Calculations on Al4Pd3Mn [No. 123] with MACE-MPA-0 (machine-learned potential) yield a B_0 of 125 GPa.
With PBEsol, we obtain for a slab cut parallel to the (10-10) plane of RhAgRb2Cl6 (~12 Å thick, indexed on the ordered crystal's axes) a cell length a of 6.596 Å, a lattice parameter b of 6.919 Å, a mean nearest-neighbour distance of 2.559 Å and a thickness t measured between outermost atomic centres of 9.774 Å.
With PBEsol, we obtain for the P(N) defect (site 1 of 6) in TaZr2Hf3N6 [No. 156] (16.7% P substitution) a density of states N(E) averaged over approximately E_F ± 0.4 eV of 0.318 states/eV per atom.
Calculations on the S(Te) defect in a sheet of Zr3Se4Te2 (10% S substitution) with PBEsol yield a work function φ of 5.10 eV.
With PBEsol, we obtain for a (100)-oriented Al4Cu2Ag surface [No. 107] (d_slab = 6.9 Å) a theoretical band-gap energy of 0.00 eV.
With PBEsol+DMFT, we obtain for the neutral V(Bi) defect in BiNiAu [No. 216] (24-atom host supercell) a largest persistent d-electron local moment in the paramagnet of 0.146 μB and a largest equal-time local magnetic moment of any d shell of 0.976 μB.
With LDA, we obtain for the neutral V(Mg) defect in GaPdRhMg [No. 216] (32-atom supercell, elemental reference states) an E_f of 1.73 eV.
Calculations on the (110) surface of Pd8Te [I4/mmm] (11.7 Å film) with r2SCAN+SOC yield a theoretical band-gap energy of 0.00 eV.